| compound | case | functional | remark | highest occupied level of the slab (before the step, relative to vacuum) [eV] | lowest unoccupied level of the slab (before the step, relative to vacuum) [eV] | change in the cell's outward dipole (at the transition state, from the surface before the step) [e Å] |
|---|---|---|---|---|---|---|
| a-SiO2 slab with a surface OH concentration of 4.1 per nm² | reaction O-H* + O-Al(NMe2)2* → (O)2Al(NMe2)* + HNMe2 (later ligand exchange; following O-H* + Al(NMe2)3 → O-Al(NMe2)2* + HNMe2; the grafted Al is bonded to one O and one OH of the surface), simulation box cross-sectional area: 1.45 nm2 | r2SCAN+rVV10 | one patch of a glass that a learned potential made | -5.08 | -1.53 | 0.63 |